With rev-vdW-DF2, we obtain for a bilayer of GaSe-type GaInSe2 (Se-Ga-In-Se from the bottom) in AbbA AbbA stacking (sites lettered from the bottom, anions in capitals) (remark: not checked against measurements; sensitive to the choice of valence shells) a relative stacking energy (AbbA BccB set to zero) of 79.11 meV per unit cell and a perpendicular distance between facing atomic planes of neighbouring layers of 3.807 Å. With r2SCAN+rVV10, we obtain for a parallel bilayer of GaSe with its upper layer shifted 5/12 of the cell's long diagonal from AbbA AbbA stacking (at +4% biaxial strain, sites lettered from the bottom, anions in capitals, AbbA BccB is at 1/3) (remark: not checked against measurements) a relative stacking energy (AbbA BccB set to zero) of 10.05 meV per unit cell, a perpendicular distance between facing atomic planes of neighbouring layers of 3.295 Å and a Δφ (electrostatic potential in vacuum, above minus below) of -5.8 mV. With r2SCAN+rVV10, we obtain for a bilayer of GaSe-type Ga2SSe (S-Ga-Ga-Se from the bottom) on GaS in AbbA CaaC stacking (sites lettered from the bottom, anions in capitals, strained to a common lattice) (remark: not checked against measurements) a relative stacking energy (AbbA BccB set to zero) of 0.19 meV per unit cell, a perpendicular distance between facing atomic planes of neighbouring layers of 3.178 Å, a Δφ (electrostatic potential in vacuum, above minus below) of 222.7 mV, a frequency of the shearing vibration between rigid layers of 15.6 cm^-1, a wavenumber of the rigid-layer breathing mode of 28.4 cm^-1 and an areal density of electrons transferred from the bottom to the top layer of -0.49 ×10¹² cm⁻². Calculations on a bilayer of GaSe-type In2SSe (S-In-In-Se from the bottom) on GaSe-type In2SSe (Se-In-In-S from the bottom) midway between AbbA BccB and AbbA CaaC stacking (sites lettered from the bottom, anions in capitals) with rev-vdW-DF2 (remark: not checked against measurements; sensitive to the choice of valence shells) yield a relative stacking energy (AbbA BccB set to zero) of 22.95 meV per unit cell and a perpendicular distance between facing atomic planes of neighbouring layers of 3.046 Å.